crystal & symmetry & case & method & remark & result \\
\hline
Sn$_2$TiMnLa & I$\bar{4}$m2, No. 119 & - & MACE-MPA-0 (machine-learned potential) & - & Voigt–Reuss–Hill shear modulus 29.24 GPa; E$_{VRH}$ 76.33 GPa; elastic modulus C$_{11}$ 87.44 GPa; elastic modulus C$_{12}$ 54.91 GPa; elastic modulus C$_{13}$ 47.28 GPa; elastic modulus C$_{33}$ 116.9 GPa \\
Ni$_6$Pt$_2$Co & C2/m, No. 12 & - & EAM (force field) & - & Voigt–Reuss–Hill shear modulus 68.42 GPa; E$_{VRH}$ 184.2 GPa; Voigt-Reuss-Hill Poisson ratio ν$_{VRH}$ 0.346; polycrystalline P-wave velocity 4.742 km/s; aggregate shear-wave velocity V$_S$ 2.301 km/s; Debye temperature from elastic constants 341.6 K \\
Ge3SeTe2 & Immm & - & PET-OMAD-S (machine-learned potential) & - & Voigt–Reuss–Hill shear modulus 31.10 GPa; E$_{VRH}$ 79.02 GPa; Voigt-Reuss-Hill Poisson ratio ν$_{VRH}$ 0.271; polycrystalline P-wave velocity 3.966 km/s; aggregate shear-wave velocity V$_S$ 2.224 km/s; Debye temperature from elastic constants 254.4 K \\
NiPdCo & Imm2, No. 44 & - & EAM (force field) & - & Voigt–Reuss–Hill shear modulus 52.79 GPa; E$_{VRH}$ 143.0 GPa; Voigt-Reuss-Hill Poisson ratio ν$_{VRH}$ 0.354; polycrystalline P-wave velocity 4.852 km/s; aggregate shear-wave velocity V$_S$ 2.307 km/s; Debye temperature from elastic constants 332.9 K \\
Cd$_2$Cu$_2$Ca$_3$P$_4$ & P$\bar{3}$m1, No. 164 & - & PBEsol & - & Voigt–Reuss–Hill shear modulus 46.59 GPa; E$_{VRH}$ 115.0 GPa; elastic modulus C$_{11}$ 160.4 GPa; elastic modulus C$_{12}$ 49.85 GPa; elastic modulus C$_{13}$ 37.64 GPa \\
MgPbSeTe & Pmn2$_1$, No. 31 & - & PET-OMat-S (machine-learned potential) & - & Voigt–Reuss–Hill shear modulus 10.48 GPa; E$_{VRH}$ 27.32 GPa; Voigt-Reuss-Hill Poisson ratio ν$_{VRH}$ 0.304; polycrystalline P-wave velocity 2.556 km/s; aggregate shear-wave velocity V$_S$ 1.357 km/s; Debye temperature from elastic constants 142.2 K \\
AlCrLa$_2$O$_6$ & P4/mmm, No. 123 & on the lattice of Ac2CrAlO6 & r2SCAN & - & Voigt–Reuss–Hill shear modulus 112.7 GPa; E$_{VRH}$ 275.1 GPa; elastic modulus C$_{11}$ 317.9 GPa; elastic modulus C$_{12}$ 85.90 GPa; elastic modulus C$_{13}$ 88.09 GPa; elastic modulus C$_{33}$ 314.4 GPa \\
NiSrSi$_2$ & Cmcm, No. 63 & - & SevenNet-l3i5 (machine-learned potential) & - & Voigt–Reuss–Hill shear modulus 34.09 GPa; E$_{VRH}$ 89.55 GPa; Voigt-Reuss-Hill Poisson ratio ν$_{VRH}$ 0.313; polycrystalline P-wave velocity 5.254 km/s; aggregate shear-wave velocity V$_S$ 2.739 km/s; Debye temperature from elastic constants 345.0 K \\
Pb2Mg3SnS6 & P3m1 & - & PET-OMat-S (machine-learned potential) & - & Voigt–Reuss–Hill shear modulus 34.73 GPa; E$_{VRH}$ 87.40 GPa; elastic modulus C$_{11}$ 94.96 GPa; elastic modulus C$_{12}$ 37.16 GPa; elastic modulus C$_{13}$ 41.64 GPa; elastic modulus C$_{33}$ 114.4 GPa \\
Ni$_4$PtCo & Pm, No. 6 & - & PET-OMat-S (machine-learned potential) & - & Voigt–Reuss–Hill shear modulus 95.80 GPa; E$_{VRH}$ 247.9 GPa; Voigt-Reuss-Hill Poisson ratio ν$_{VRH}$ 0.294; polycrystalline P-wave velocity 5.339 km/s; aggregate shear-wave velocity V$_S$ 2.885 km/s; Debye temperature from elastic constants 421.6 K \\
Ca2Ag & Pnma & - & PET-OMAD-S (machine-learned potential) & - & Voigt–Reuss–Hill shear modulus 12.17 GPa; E$_{VRH}$ 31.43 GPa; relative energy vs. the I4/mcm polymorph 26.78 meV/atom; Voigt-Reuss-Hill Poisson ratio ν$_{VRH}$ 0.291; polycrystalline P-wave velocity 3.558 km/s; aggregate shear-wave velocity V$_S$ 1.930 km/s \\
IrKTe$_2$ & R$\bar{3}$m, No. 166 & - & r2SCAN & - & Voigt–Reuss–Hill shear modulus 27.71 GPa; E$_{VRH}$ 69.95 GPa; elastic modulus C$_{11}$ 124.0 GPa; elastic modulus C$_{12}$ 36.54 GPa; elastic modulus C$_{13}$ 27.10 GPa \\
In$_4$RhLa$_2$Ge$_2$ & I4/mmm, No. 139 & - & MACE-MPA-0 (machine-learned potential) & - & Voigt–Reuss–Hill shear modulus 33.18 GPa; E$_{VRH}$ 84.61 GPa; elastic modulus C$_{11}$ 106.6 GPa; elastic modulus C$_{12}$ 40.05 GPa; elastic modulus C$_{13}$ 39.84 GPa; elastic modulus C$_{33}$ 111.7 GPa \\
Al$_6$CrTa & P4/mmm, No. 123 & - & PET-OMat-S (machine-learned potential) & - & Voigt–Reuss–Hill shear modulus 83.83 GPa; E$_{VRH}$ 204.3 GPa; elastic modulus C$_{11}$ 203.5 GPa; elastic modulus C$_{12}$ 95.36 GPa; elastic modulus C$_{13}$ 63.03 GPa; elastic modulus C$_{33}$ 239.7 GPa \\
Zn$_4$HgSSe$_4$ & I$\bar{4}$m2, No. 119 & - & Stillinger-Weber (force field) & - & Voigt–Reuss–Hill shear modulus 26.42 GPa; E$_{VRH}$ 69.91 GPa; elastic modulus C$_{11}$ 99.15 GPa; elastic modulus C$_{12}$ 42.83 GPa; elastic modulus C$_{13}$ 52.84 GPa; elastic modulus C$_{33}$ 96.86 GPa \\
Hg$_2$Cd$_3$Te$_5$ & Imm2, No. 44 & - & BEEF-vdW & - & Voigt–Reuss–Hill shear modulus 11.70 GPa; E$_{VRH}$ 31.19 GPa; Voigt-Reuss-Hill Poisson ratio ν$_{VRH}$ 0.333; polycrystalline P-wave velocity 2.774 km/s; aggregate shear-wave velocity V$_S$ 1.389 km/s; Debye temperature from elastic constants 138.4 K \\
Sr2AlNbO6 & P4/mmm & - & SevenNet-l3i5+D3(BJ) (machine-learned potential) & - & Voigt–Reuss–Hill shear modulus 99.88 GPa; E$_{VRH}$ 250.1 GPa; elastic modulus C$_{11}$ 345.0 GPa; elastic modulus C$_{12}$ 105.9 GPa; elastic modulus C$_{13}$ 102.0 GPa; elastic modulus C$_{33}$ 231.3 GPa \\
Co3Pd2 & P-3m1 & - & EAM (force field) & - & Voigt–Reuss–Hill shear modulus 59.32 GPa; E$_{VRH}$ 160.8 GPa; elastic modulus C$_{11}$ 270.6 GPa; elastic modulus C$_{12}$ 161.5 GPa; elastic modulus C$_{13}$ 127.1 GPa; elastic modulus C$_{33}$ 297.1 GPa \\
Pt$_6$TaMg & P4/mmm, No. 123 & - & SevenNet-0 (machine-learned potential) & - & Voigt–Reuss–Hill shear modulus 49.13 GPa; E$_{VRH}$ 135.7 GPa; elastic modulus C$_{11}$ 242.4 GPa; elastic modulus C$_{12}$ 160.8 GPa; elastic modulus C$_{13}$ 165.0 GPa; elastic modulus C$_{33}$ 248.9 GPa \\
Ga$_7$N$_3$As$_3$Sb & Imm2, No. 44 & - & PET-OMAD-S (machine-learned potential) & - & Voigt–Reuss–Hill shear modulus 38.74 GPa; E$_{VRH}$ 102.0 GPa; Voigt-Reuss-Hill Poisson ratio ν$_{VRH}$ 0.316; polycrystalline P-wave velocity 4.964 km/s; aggregate shear-wave velocity V$_S$ 2.573 km/s; Debye temperature from elastic constants 328.6 K \\
barium orthogermanate & Ama2, No. 40 & - & rigid-ion Morse (force field) & - & Voigt–Reuss–Hill shear modulus 17.88 GPa; E$_{VRH}$ 48.12 GPa; Voigt-Reuss-Hill Poisson ratio ν$_{VRH}$ 0.345; polycrystalline P-wave velocity 3.805 km/s; aggregate shear-wave velocity V$_S$ 1.850 km/s; Debye temperature from elastic constants 233.3 K \\
SnCdTlKS$_4$ & I222, No. 23 & - & r2SCAN & - & Voigt–Reuss–Hill shear modulus 14.51 GPa; E$_{VRH}$ 37.27 GPa; Voigt-Reuss-Hill Poisson ratio ν$_{VRH}$ 0.284; polycrystalline P-wave velocity 3.158 km/s; aggregate shear-wave velocity V$_S$ 1.733 km/s \\
VTa$_2$HfC$_3$ & R3m, No. 160 & - & MACE-MPA-0 (machine-learned potential) & - & Voigt–Reuss–Hill shear modulus 105.1 GPa; E$_{VRH}$ 277.3 GPa; elastic modulus C$_{11}$ 486.7 GPa; elastic modulus C$_{12}$ 162.1 GPa; elastic modulus C$_{13}$ 150.3 GPa; elastic modulus C$_{33}$ 403.4 GPa \\
TaNb2VN4 & Pmm2 & - & PET-MAD-S 1.6 (machine-learned potential) & - & Voigt–Reuss–Hill shear modulus 220.0 GPa; E$_{VRH}$ 529.9 GPa; Voigt-Reuss-Hill Poisson ratio ν$_{VRH}$ 0.205; polycrystalline P-wave velocity 7.891 km/s; aggregate shear-wave velocity V$_S$ 4.809 km/s; Debye temperature from elastic constants 725.9 K \\
NiFeSe$_2$ & Pnnm, No. 58 & - & MACE-MPA-0 (machine-learned potential) & - & Voigt–Reuss–Hill shear modulus 28.46 GPa; E$_{VRH}$ 75.42 GPa; Voigt-Reuss-Hill Poisson ratio ν$_{VRH}$ 0.325; polycrystalline P-wave velocity 3.888 km/s; aggregate shear-wave velocity V$_S$ 1.980 km/s; Debye temperature from elastic constants 264.5 K \\
Zn$_3$Se$_2$Te & P3m1, No. 156 & - & Stillinger-Weber (force field) & - & Voigt–Reuss–Hill shear modulus 32.38 GPa; E$_{VRH}$ 85.23 GPa; elastic modulus C$_{11}$ 141.8 GPa; elastic modulus C$_{12}$ 64.49 GPa; elastic modulus C$_{13}$ 46.72 GPa; elastic modulus C$_{33}$ 107.7 GPa \\
Zn$_2$Cd$_2$Se$_3$Te & P3m1, No. 156 & - & PET-MAD-S 1.6 (machine-learned potential) & - & Voigt–Reuss–Hill shear modulus 18.83 GPa; E$_{VRH}$ 50.05 GPa; elastic modulus C$_{11}$ 71.95 GPa; elastic modulus C$_{12}$ 35.56 GPa; elastic modulus C$_{13}$ 32.47 GPa; elastic modulus C$_{33}$ 97.98 GPa \\
GaInCl$_6$ & C2, No. 5 & on the lattice of InAlCl6 & PET-OMat-S+D3(BJ) (machine-learned potential) & - & Voigt–Reuss–Hill shear modulus 9.22 GPa; E$_{VRH}$ 23.73 GPa; Voigt-Reuss-Hill Poisson ratio ν$_{VRH}$ 0.287 \\
C$_{20}$H$_8$I$_2$Mn$_2$O$_8$S$_2$ & P$\bar{1}$, No. 2 & - & rVV10 & - & Voigt–Reuss–Hill shear modulus 5.77 GPa; E$_{VRH}$ 15.16 GPa; Voigt-Reuss-Hill Poisson ratio ν$_{VRH}$ 0.314 \\
In5GaAlP7 & R3m & - & PET-OMat-S (machine-learned potential) & - & Voigt–Reuss–Hill shear modulus 34.17 GPa; E$_{VRH}$ 86.81 GPa; elastic modulus C$_{11}$ 113.2 GPa; elastic modulus C$_{12}$ 40.93 GPa; elastic modulus C$_{13}$ 32.42 GPa; elastic modulus C$_{33}$ 128.9 GPa \\
AlFeCo & I4mm, No. 107 & - & SevenNet-l3i5 (machine-learned potential) & doubtful: it relaxed to a cell whose proportions differ from the given one's by over 8% & Voigt–Reuss–Hill shear modulus 34.84 GPa; E$_{VRH}$ 96.86 GPa; elastic modulus C$_{11}$ 160.8 GPa; elastic modulus C$_{12}$ 158.3 GPa; elastic modulus C$_{13}$ 131.0 GPa; elastic modulus C$_{33}$ 164.0 GPa \\
SrEu2Al6Ge6 & P-31m & - & PET-OMat-S (machine-learned potential) & - & Voigt–Reuss–Hill shear modulus 31.74 GPa; E$_{VRH}$ 79.98 GPa; elastic modulus C$_{11}$ 103.7 GPa; elastic modulus C$_{12}$ 32.37 GPa; elastic modulus C$_{13}$ 34.85 GPa; elastic modulus C$_{33}$ 89.06 GPa \\